Computed values

Formula; Symmetry; Case; expt.; Functional; Remark; Calculated band gap [eV]
Li2CoCl4; Cmmm; +1.5% uniaxial strain along [010]; -; r2SCANh; doubtful: the cells may differ in a second way, such as a distortion that only some of them made, so their differences needn't come from the stated change; 2.5
InB7N8; Cmm2, no. 35; -; -; optB88-vdW; -; 2.6
SrRh2P2; I4/mmm, no. 139; -; -; revPBE; -; 0.0
PdPt3GeSi3; Pm, no. 6; -; -; PBE; -; 0.0
Mn2FeNi9; P4/mmm, no. 123; -; -; PBE; -; 0.0
InGaPAs; P3m1; +2.25% uniaxial strain along [0001]; -; GW (G₀W₀@PBE); -; 0.7
zinc silicate-II; -; -; Zn2SiO4 (willemite, R-3): band gap 5.4 eV; HSE06@PBE; -; 4.7
La2ScFeO6; P4/mmm, no. 123; at a pressure of 5 GPa; -; HSE06; -; 0.0
SrSn3O4; -; two-dimensional (2D) nanosheet; -; HSE06@PBE; -; 2.7
BaAl2ZrO6; R32; -; -; PBEsol; -; 3.1
TiSnS4; P-3m1, no. 164; +1.6% equibiaxial strain in (0001); -; PBEsol0; -; 1.6
zirconium disulfide; -; two-dimensional (2D) nanosheet, +1.5% uniaxial strain along the shortest lattice vector, other dimensions fixed; -; WC; -; 1.0